Calculated properties

Formula & System & Theory & Remark & NQCC C_Q for ¹⁷O [MHz] & Electric-field-gradient (EFG) asymmetry η \\
\hline
amorphous multicomponent oxide with In, Ga and Zn cations in a mole ratio of 3:2:1 & O atom (bonded to 4 In; 2.68 Å from the defect) at an O vacancy with one H 2.8 Å away (charge -1; as H on metal; the missing O was bonded to 4 In; the metals nearest to the vacant site are In at 1.7 Å, In at 2.0 Å, In at 2.2 Å, In at 2.4 Å and Ga at 3.4 Å) & r2SCAN meta-GGA & such values missed their lab check; a learned potential made the glass; it may ionize in a larger cell; metals trap two of the electrons, and in HSE06 such forms are almost never as stable as charge +1 & 2.87 & 0.25 \\